Simulation summary

Crystal	System	Theory	Remark	Result
Mo_Ge-doped rutile-type GeO2 (P42/mnm) at 6.25% Ge-site occupancy (2.2×10^21 cm^-3)	periodically doped with neutral impurities, r2SCAN cell parameters from before doping, excluding SOC	DFT-r2SCAN	not checked against measurements	calculated bandgap of the undoped material 2.453 eV
InGaZnO4 (space group R3m) doped with 1.4×10²¹ cm⁻³ Pb on 11.1% of the In sites	host crystal with unmixed Ga and Zn layers at its undoped r2SCAN lattice constants, regularly spaced neutral dopants, without spin-orbit effects	HSE06 on r2SCAN geometries	not checked against measurements	calculated bandgap of the undoped material 2.995 eV; calculated E_LUMO − E_HOMO of the doped cell over the sampled k-points 0.467 eV
2H-phase MoSe2 (P63/mmc) with 6.25% substitution of Sb for Se (dopant density 2.0×10²¹ cm⁻³)	layered bulk, neutral dopants in a periodic supercell, undoped r2SCAN+rVV10 lattice parameters, without SOC	r2SCAN on r2SCAN+rVV10 geometries	not checked against measurements	calculated bandgap of the undoped material 0.998 eV
In2O3 (Ia-3) with As on 3.12% of the In sites (9.5×10²⁰ cm⁻³)	periodic array of neutral dopants, site beside 6 O, at the undoped r2SCAN lattice, site symmetry 1, no spin-orbit coupling	DFT-r2SCAN	not checked against measurements	calculated bandgap of the undoped material 1.647 eV
anatase TiO2 (I41/amd) with F at 1.56% of the O positions and a dopant density of 9.1 × 10²⁰ /cm³	periodically doped with neutral impurities, r2SCAN cell parameters from before doping, excluding SOC	LAK on r2SCAN geometries	not checked against measurements	calculated bandgap of the undoped material 2.745 eV
Se-doped In2O3 (Ia-3, 9.5×10²⁰ cm⁻³, 3.12% of In sites substituted)	charge-neutral periodic doping, site bonded to 6 oxygen atoms, cell fixed to the undoped r2SCAN lattice, dopant site symmetry 1, no spin-orbit interaction	TASK on r2SCAN geometries	not checked against measurements	calculated bandgap of the undoped material 2.672 eV
BAs:O (F-43m, [O] = 2.3×10²¹ cm⁻³, 6.25% of the As sublattice)	periodic neutral dopants on C_2v sites, pristine r2SCAN cell, no SOC	HSE06 on r2SCAN geometries	not checked against measurements	calculated bandgap of the undoped material 1.825 eV; calculated E_LUMO − E_HOMO of the doped cell over the sampled k-points 0.442 eV
InAlP2 (P-4m2) with Ge on 6.25% of the Al sites (6.8×10²⁰ cm⁻³)	ordered alloy, periodic array of neutral dopants, at the undoped r2SCAN lattice, no spin-orbit coupling	TASK on r2SCAN geometries	not checked against measurements; the band edge that is followed isn't the host's outermost in this method	calculated bandgap of the undoped material 2.574 eV
AlAs (F-43m) with Te on 3.12% of the As sites (6.8×10²⁰ cm⁻³)	periodic array of neutral dopants, at the undoped r2SCAN lattice, no spin-orbit coupling	DFT-r2SCAN	not checked against measurements	calculated bandgap of the undoped material 1.807 eV